Simulation summary

FeSb2 (Pnnm), no spin
functional: r2SCAN
energy of formation: 0.1 eV/atom
lab value: FeSb2 (Pnnm): formation enthalpy = -15.1 kJ/mol (298 K)

CsCu2Cl3 (Cmcm)
functional: r²SCAN+rVV10
energy of formation: -1.2 eV/atom

Li5OBr3 (P4/mmm)
functional: r2SCAN
energy of formation: -1.7 eV/atom

VMo3C4 (R3m)
functional: r2SCAN
energy of formation: -0.2 eV/atom

NaYTe2 (R-3m)
functional: r2SCAN
energy of formation: -1.6 eV/atom

BiInF6 (R-3)
functional: r²SCAN+rVV10
energy of formation: -2.7 eV/atom

CsAl(SeO4)2 (P-3)
functional: r2SCAN
energy of formation: -1.5 eV/atom

AcNi2 (P6/mmm)
functional: r2SCAN
energy of formation: -0.2 eV/atom